Simulation summary

Compound & Space group & System & Theory & Average DOS within approximately ±0.4 eV of the Fermi level [states/eV per atom] \\
\hline
Ba8Pd3Cu & R-3m & neutral Pd interstitial, 24-atom cell & PBEsol & 0.645 \\